We ran r²SCAN+rVV10 on R-3 MgPSe3(0001) on R3m MoS2(0001) and found that its work of separation per unit area is 0.280 J/m², its minimum interfacial distance is 3.52 angstrom and its dipole potential step across the interface is -0.0635 eV. We ran r²SCAN+rVV10 on a Cu(111)/PbS(100) stack (remark: this method failed a lab check: work of separation) and found that its work of separation per unit area is 1.18 J/m². We ran r²SCAN+rVV10 on a Ni3Se2(10-11)/hexagonal Co(0001) stack and found that its work of separation per unit area is 2.32 J/m², its minimum interfacial distance is 2.34 angstrom and its Φ(Ni3Se2) − Φ(Co) is -0.449 eV. When a ZnSiN2(010)/Bi2Te2Se(0001) stack is calculated with r²SCAN+rVV10, the work of separation per unit area is 0.430 J/m², the minimum interfacial distance is 2.82 angstrom and the dipole potential step across the interface is 0.621 eV.